First-principles data

gaseous GeClBr2, name: dibromochlorogermyl radical / binary-encounter-Bethe (BEB) theory on G0W0 levels//ωB97X-D3(BJ) (remark: not checked against measurements) / electron-impact ionization rate coefficient (Maxwellian electrons, kT = 2 eV) 4.4e-16 m³/s / electron-impact ionization rate coefficient (Maxwellian electrons, kT = 3 eV) 3.8e-15 m³/s / electron-impact ionization rate coefficient (Maxwellian electrons, kT = 5 eV) 2.5e-14 m³/s / electron-impact ionization rate coefficient (Maxwellian electrons, kT = 10 eV) 1.2e-13 m³/s
gaseous FeCl2(CO), name: carbonyldichloroiron / binary-encounter-Bethe (BEB) theory on G0W0 levels//ωB97X-D3(BJ) (remark: not checked against measurements) / electron-impact ionization rate coefficient (Maxwellian electrons, kT = 2 eV) 2.5e-16 m³/s / electron-impact ionization rate coefficient (Maxwellian electrons, kT = 3 eV) 2.3e-15 m³/s / electron-impact ionization rate coefficient (Maxwellian electrons, kT = 5 eV) 1.6e-14 m³/s / electron-impact ionization rate coefficient (Maxwellian electrons, kT = 10 eV) 8.5e-14 m³/s
gaseous CoMe(CO)4, name: tetracarbonyl(methyl)cobalt / binary-encounter-Bethe (BEB) theory on G0W0 levels//ωB97X-D3(BJ) (remark: not checked against measurements) / electron-impact ionization rate coefficient (Maxwellian electrons, kT = 2 eV) 4.1e-16 m³/s / electron-impact ionization rate coefficient (Maxwellian electrons, kT = 3 eV) 2.9e-15 m³/s / electron-impact ionization rate coefficient (Maxwellian electrons, kT = 5 eV) 1.9e-14 m³/s / electron-impact ionization rate coefficient (Maxwellian electrons, kT = 10 eV) 1.1e-13 m³/s
gaseous CF3SH, name: trifluoromethanethiol / binary-encounter-Bethe (BEB) theory on G0W0 levels//ωB97X-D3(BJ) (remark: not checked against measurements) / electron-impact ionization rate coefficient (Maxwellian electrons, kT = 2 eV) 8.8e-17 m³/s / electron-impact ionization rate coefficient (Maxwellian electrons, kT = 3 eV) 8.7e-16 m³/s / electron-impact ionization rate coefficient (Maxwellian electrons, kT = 5 eV) 6.9e-15 m³/s / electron-impact ionization rate coefficient (Maxwellian electrons, kT = 10 eV) 4.4e-14 m³/s
gaseous Mo(CO), name: carbonylmolybdenum / binary-encounter-Bethe (BEB) theory on G0W0 levels//ωB97X-D3(BJ) (remark: not checked against measurements) / electron-impact ionization rate coefficient (Maxwellian electrons, kT = 2 eV) 1.6e-15 m³/s / electron-impact ionization rate coefficient (Maxwellian electrons, kT = 3 eV) 7.3e-15 m³/s / electron-impact ionization rate coefficient (Maxwellian electrons, kT = 5 eV) 2.9e-14 m³/s / electron-impact ionization rate coefficient (Maxwellian electrons, kT = 10 eV) 1e-13 m³/s
gaseous CoCp(py), name: (cyclopentadienyl)(pyridine)cobalt / binary-encounter-Bethe (BEB) theory on Hartree-Fock orbitals with an ωB97M-V threshold (remark: not checked against measurements) / electron-impact ionization rate coefficient (Maxwellian electrons, kT = 2 eV) 1.8e-15 m³/s / electron-impact ionization rate coefficient (Maxwellian electrons, kT = 3 eV) 8.9e-15 m³/s / electron-impact ionization rate coefficient (Maxwellian electrons, kT = 5 eV) 4.2e-14 m³/s / electron-impact ionization rate coefficient (Maxwellian electrons, kT = 10 eV) 1.9e-13 m³/s
gaseous IrF(CO), name: carbonylfluoroiridium / binary-encounter-Bethe (BEB) theory on G0W0 levels//ωB97X-D3(BJ) (remark: not checked against measurements) / electron-impact ionization rate coefficient (Maxwellian electrons, kT = 2 eV) 2.2e-16 m³/s / electron-impact ionization rate coefficient (Maxwellian electrons, kT = 3 eV) 1.9e-15 m³/s / electron-impact ionization rate coefficient (Maxwellian electrons, kT = 5 eV) 1.3e-14 m³/s / electron-impact ionization rate coefficient (Maxwellian electrons, kT = 10 eV) 6.7e-14 m³/s
gaseous N2O, name: nitrous oxide / binary-encounter-Bethe (BEB) theory on G0W0 levels//ωB97X-D3(BJ) (remark: not checked against measurements) / electron-impact ionization rate coefficient (Maxwellian electrons, kT = 2 eV) 2.6e-17 m³/s / electron-impact ionization rate coefficient (Maxwellian electrons, kT = 3 eV) 3.3e-16 m³/s / electron-impact ionization rate coefficient (Maxwellian electrons, kT = 5 eV) 3e-15 m³/s / electron-impact ionization rate coefficient (Maxwellian electrons, kT = 10 eV) 2.1e-14 m³/s